* amorphous HfO2 with 6.7 OH per nm², reaction O-H* + Mo(NMe2)4 → O-Mo(NMe2)3* + HNMe2 (Mo(NMe2)4 = tetrakis(dimethylamido)molybdenum), 1.19 nm² cell, gas at 10 Pa: transition-state theory on HSE06-D3(BJ)//r2SCAN+rVV10 (remark: r2SCAN+rVV10 missed its lab check on sticking probabilities; a spin crossing wasn't calculated; a structure isn't fully relaxed; its electronic state is in doubt; one patch of a glass that a learned potential made; the path was followed in a higher electronic state) Arrhenius activation energy for reaction from the adsorbed state (250 °C) 0.12 eV, lg(k/s⁻¹) for the reaction starting from the adsorbed state, 250 °C 12.0
* clean Cu(111), reaction Ru(EtCp)(NC4H4) → C11H12NRu* + H* (by C-H scission; Ru(EtCp)(NC4H4) = (ethylcyclopentadienyl)(pyrrolyl)ruthenium) at a full inhibitor layer of aniline (bound by aniline → C6H6N* + ½ H2; 5.4 per nm²), less one molecule per cell,, supercell area 1.48 nm², p_gas = 10 Pa: transition-state theory on optB88-vdW//r2SCAN+rVV10 (remark: not checked against measurements; assumes that the H is carried off; the top may be a constrained point on the way into the layer; with estimated vibrations) log10(net TOF / s⁻¹) at 150 °C, without competing reactions -19.3, log10(net TOF / s⁻¹) at 250 °C, without competing reactions -15.7, log10(net TOF / s⁻¹) at 350 °C, without competing reactions -13.2
* clean (100)-oriented TiN surface, reaction [C6H5N]H* + Ru(EtCp)(NC4H4) → [C6H5N]Ru(NC4H4)* + EtCpH (Ru(EtCp)(NC4H4) = (ethylcyclopentadienyl)(pyrrolyl)ruthenium) at a full inhibitor layer of aniline (bound by aniline → C6H6N* + ½ H2; 4.5 per nm²), less one molecule per cell,, supercell area 1.78 nm², p_gas = 10 Pa: transition-state theory on rev-vdW-DF2//r2SCAN+rVV10 (remark: not checked against measurements; from a constrained structure, not a true saddle; with estimated vibrations) lg(k/s⁻¹) for the reaction starting from the adsorbed state, 250 °C -17.4
* clean W(110), reaction Hf(NMe2)4 → C8H23HfN4* + H* (by C-H scission; Hf(NMe2)4 = tetrakis(dimethylamido)hafnium) at a full inhibitor layer of butanethiol (bound by BuSH → C4H9S* + ½ H2; 6.1 per nm²), less one molecule per cell,, supercell area 1.48 nm², p_gas = 10 Pa: transition-state theory on r2SCAN+rVV10 (remark: not checked against measurements; a higher saddle may lie on the way; a product has no bond to the surface, and might desorb; an unconfirmed saddle; the reference layer relaxed to a lower form; with estimated vibrations) log10(net TOF / s⁻¹) at 150 °C, without competing reactions -31.8, log10(net TOF / s⁻¹) at 250 °C, without competing reactions -27.0, log10(net TOF / s⁻¹) at 350 °C, without competing reactions -23.8
* methylated amorphous SiO2 (a model of SiOCH), with 2.8 Si-CH3 and 1.4 OH per nm², reaction C4H7O2* + H2 → nPrCOOH + H* at a full inhibitor layer of butanoic acid (bound by nPrCOOH + OH* → C4H7O2* + H2O; 0.7 per nm²), 1.45 nm² cell, gas at 10 Pa: transition-state theory on HSE06-D3(BJ)//r2SCAN+rVV10 (remark: r2SCAN+rVV10 missed its lab check on layers' densities and losses; one patch of a glass that a learned potential made; the slab may have a lower form) log10(net TOF / s⁻¹) at 150 °C, without competing reactions -14.6, log10(net TOF / s⁻¹) at 250 °C, without competing reactions -11.4, log10(net TOF / s⁻¹) at 350 °C, without competing reactions -9.2, log10(net TOF / s⁻¹) at 450 °C, without competing reactions -7.6
* clean Ru(0001), tricarbonyl(trimethylenemethane)ruthenium adsorbed on a full inhibitor layer of phenol (bound by phenol → C6H5O* + ½ H2; 2.5 per nm²), less one molecule per cell,, 1.57 nm² supercell: transition-state theory on r2SCAN+rVV10 (remark: not checked against measurements; with estimated vibrations) Arrhenius desorption activation energy of the intact molecule at 250 °C 4.02 eV, log10(A_des / s⁻¹) for molecular desorption at 250 °C 18.2, log10[k_des,mol (s⁻¹)] at 150 °C -29.8, log10[k_des,mol (s⁻¹)] at 250 °C -20.6, log10[k_des,mol (s⁻¹)] at 350 °C -14.4
* bare Mo(110), reaction [C4H9S]* + AlCl3 → Cl* + [C4H9S]AlCl2 at a full inhibitor layer of butanethiol (bound by BuSH → C4H9S* + ½ H2; 5.9 per nm²), 1.54 nm² cell, gas at 10 Pa: transition-state theory on r2SCAN+rVV10 (remark: not checked against measurements; from a constrained structure, not a true saddle; the products lie above the transition state; the top may be a constrained point on the way into the layer; with estimated vibrations) log10(net TOF / s⁻¹) at 150 °C, without competing reactions -21.5, log10(net TOF / s⁻¹) at 250 °C, without competing reactions -17.3, log10(net TOF / s⁻¹) at 350 °C, without competing reactions -14.4